DFT results

Task: estimate the MACE-MPA-0 (machine-learned potential) result for La4Ti4SiGeO18 (Cm) (remark: doubtful: the cell and its end members may not have kept one structure).
Answer: formation energy referenced to the C2/m phases of La2Ti2SiO9 and La2Ti2GeO9 -0.479 meV atom⁻¹